First-principles data

## quartz (SiO2) [P3221], defect pair of a missing O atom and a Sn dopant on a Si site, charge -1, spin 1/2, about C1 symmetry, nucleus: O with 2 Si at 1.61 to 1.64 Å, 3.66 Å from the atom with the most spin
PBEsol on HSE06 geometries results
isotropic ¹⁷O hyperfine constant A_iso: -27.9 MHz
uniaxial hyperfine constant b of the oxygen-17 nucleus (A∥ = a + 2b): -3.33 MHz
¹⁷O quadrupole coupling constant: -4.89 MHz
spin density integrated over the atom's Voronoi cell: 0.021 electrons

## InGaZnO4 (indium gallium zinc oxide) [P2/m], Cr dopant on a Ga site, Ga and Zn ordered in rows, charge +1, spin 1, about Cs symmetry, nucleus: O with 1 Cr at 1.90 Å and 3 In at 2.23 to 2.27 Å, 1.9 Å from the atom with the most spin
PBEsol on HSE06 geometries results
isotropic ¹⁷O hyperfine constant A_iso: 2.16 MHz
uniaxial hyperfine constant b of the oxygen-17 nucleus (A∥ = a + 2b): 2.03 MHz
¹⁷O quadrupole coupling constant: -1.67 MHz
spin density integrated over the atom's Voronoi cell: 0.033 electrons

## monoclinic HfO2 [P21/c], interstitial Co, charge +3, spin 1, about Ci symmetry, nucleus: O with 1 Co at 1.82 Å and 3 Hf at 2.18 to 2.24 Å, 1.82 Å from the atom with the most spin, mean of 2 alike
r²SCAN on HSE06 geometries results
remark: in a test radical the isotropic part was over 25% off the all-electron value
isotropic ¹⁷O hyperfine constant A_iso: -4.77 MHz
uniaxial hyperfine constant b of the oxygen-17 nucleus (A∥ = a + 2b): -5.07 MHz

## α-Al2O3, As dopant on an Al site, charge +1, spin 1/2, about C3 symmetry, nucleus: O with 3 Al at 1.87 to 1.99 Å and 1 As at 1.93 Å, 1.93 Å from the atom with the most spin, mean of 3 alike
PBEsol on HSE06 geometries results
remark: this charge is never the stable one
isotropic ¹⁷O hyperfine constant A_iso: -89.5 MHz
uniaxial hyperfine constant b of the oxygen-17 nucleus (A∥ = a + 2b): -22.0 MHz
¹⁷O quadrupole coupling constant: -4.04 MHz
spin density integrated over the atom's Voronoi cell: 0.131 electrons